{"compound": "F segregated at the Σ3 (111)[1-10] symmetric tilt grain boundary in fcc Rh", "system": "substituting for Rh 2.2 Å from the boundary plane, one solute atom per 0.75 nm²", "method": "DFT (r2SCAN)", "remark": "this method missed its lab check", "impurity segregation energy with respect to the substitutional position in bulk Rh (negative = attractive) [eV]": -0.11}